Computed values

[PBE0-D3(BJ)//ωB97X-D3(BJ)] bimolecular gas-phase exchange RuHF4 + AlH3 → RuH2F3 + AlH2F (remark: not checked against measurements; a species has a lower, rearranged form; a species is a high-lying doublet, not what would really form): ΔrH(298 K) = -82.6 kJ mol⁻¹
[CCSD(T)//ωB97X-D3(BJ)] gas-phase protonolysis SiH2(CH3)(N(CH3)2) + H2 → SiH3N(CH3)2 + CH4: ΔrH(298 K) = -11.3 kJ mol⁻¹
[PW6B95-D3(BJ)//ωB97X-D3(BJ)] bimolecular gas-phase exchange SnH2Cl2 + BH3 → SnH3Cl + BH2Cl (remark: not checked against measurements): ΔrH(298 K) = -16.8 kJ mol⁻¹
[r2SCAN-D4//ωB97X-D3(BJ) (ωB97X-V for some structures)] vapor-phase oxidative addition (OA) step Ru(C6H6) + HF → RuH(C6H6)F (remark: the same calculation in ωB97M-V missed its lab check on transition metals' reaction enthalpies): ΔrH(298 K) = -193.8 kJ mol⁻¹
[r2SCAN-D4//ωB97X-D3(BJ)] the gas-phase abstraction GeH4 + F → GeH3 + HF: ΔrH(298 K) = -208.7 kJ mol⁻¹
[r2SCAN-D4//ωB97X-D3(BJ)] the gas-phase abstraction Ta(CH3O)5 + O → Ta(CH3O)4(HCHO) + OH (remark: the same calculation in ωB97M-V missed its lab check on transition metals' reaction enthalpies): ΔrH(298 K) = -65.1 kJ mol⁻¹
[r2SCAN-D4//ωB97X-D3(BJ)] bimolecular gas-phase exchange Hf(CH3)F3 + Al(CH3)3 → Hf(CH3)2F2 + Al(CH3)2F (remark: not checked against measurements): ΔrH(298 K) = 26.1 kJ mol⁻¹
[PBE0-D3(BJ)//ωB97X-D3(BJ)] gas-phase abstraction by Cl from Al(N(CH3)2)3, giving Al(CH3NCH2)(N(CH3)2)2 + HCl: ΔrH(298 K) = -58.6 kJ mol⁻¹
[ωB97M-V//ωB97X-D3(BJ)] the gas-phase ligand exchange Ir(Me-amd)(CO)2 + SiH3N(CH3)2 → Ir(N(CH3)2)(CO)2 + SiH3N(C(CH3)(NCH3))(CH3), Me-amd: N,N'-dimethylacetamidinate (remark: not checked against measurements): ΔrH(298 K) = 108.2 kJ mol⁻¹, ΔG_rxn (100 °C, 1 bar) = 111.3 kJ mol⁻¹, ΔG_rxn (200 °C, 1 bar) = 111.6 kJ mol⁻¹, ΔG_rxn (300 °C, 1 bar) = 111.7 kJ mol⁻¹, ΔG_rxn (400 °C, 1 bar) = 111.8 kJ mol⁻¹
[PW6B95-D3(BJ)//ωB97X-D3(BJ)] gas-phase protolysis WHCp2I + HI → WCp2I2 + H2 (remark: the same calculation in ωB97M-V missed its lab check on transition metals' reaction enthalpies): ΔrH(298 K) = -63.1 kJ mol⁻¹
[ωB97M-V//ωB97X-D3(BJ)] gas-phase reaction between Si(OCH3)4 and OH yielding Si(OCH2)(OCH3)3 and H2O by abstraction: ΔrH(298 K) = -85.5 kJ mol⁻¹, ΔG_rxn (100 °C, 1 bar) = -93.6 kJ mol⁻¹, ΔG_rxn (200 °C, 1 bar) = -96.2 kJ mol⁻¹, ΔG_rxn (300 °C, 1 bar) = -98.9 kJ mol⁻¹, ΔG_rxn (400 °C, 1 bar) = -101.8 kJ mol⁻¹
[r2SCAN-D4//ωB97X-D3(BJ)] vapor-phase oxidative addition (OA) step RhH(PF3)3 + H2O → RhH2(OH)(PF3)3 (remark: the same calculation in ωB97M-V missed its lab check on transition metals' reaction enthalpies; a species has a lower, rearranged form): ΔrH(298 K) = 24.2 kJ mol⁻¹